Computed values

crystal & space group & theory & remark & SrMgSi–SrMgGe mixing energy (Pnma endmembers as reference) [meV/atom] \\
\hline
Sr2Mg2SiGe & Pmc2_1, no. 26 & revM06 & doubtful: it includes the strain energy of another functional's geometry & 0.068 \\